Computed values

At the HSE06 level, a neutral Sb antisite on the Ga site (next to 3 As and 3 Sb) in In4Ga3As2Sb5 in No. 1 (periodic cell with 28 atoms) shows a DOS within ~0.4 eV of EF of 0.424 states/eV per atom.
At the r2SCAN level, Mg substituting for Bi in anti-ThCr2Si2-type La2BiO2 (20% Mg doping) shows a DOS within ~0.4 eV of EF of 0.211 states/eV per atom.
According to r2SCAN, Ti substituting for Zr (13-fold site) in Fe2Zr3Si4 in No. 12 (1 of 9 replaced) has a DOS within ~0.4 eV of EF of 0.524 states/eV per atom.
According to BEEF-vdW, Be substituting for Fe (12-fold site) in Fe5Al8 in No. 217 (1 of 10 replaced) has a DOS within ~0.4 eV of EF of 0.571 states/eV per atom, a spin polarization P close to the Fermi level of -52.61 %, a total magnetization of the cell of 12.32 μB and a largest local spin magnetic moment μ_spin of 1.817 μB.